{"compound": "RuOs2O6", "space_group": "Pnnm", "system": "(310) surface plane", "method": "DFT (r2SCAN)", "vacuum work function [eV]": 5.28}
{"compound": "PtGaAl", "space_group": "R-3m", "system": "(11-20) surface plane", "method": "DFT (r2SCAN)", "vacuum work function [eV]": 4.60}
{"compound": "Mo2Si", "space_group": "I4/mcm", "system": "(101) surface plane", "method": "DFT (r2SCAN)", "vacuum work function [eV]": 4.28}
{"compound": "Cs5Au6", "space_group": "P4/mmm", "system": "(110) surface", "method": "DFT (r2SCAN)", "vacuum work function [eV]": 2.02}